DFT results

* C10H16O2 (P21): r2SCAN+rVV10 d_NN(H–O) 0.98 Å, d_NN(C–H) 1.09 Å, distance between nearest carbon atoms 1.34 Å, d_NN(C–O) 1.41 Å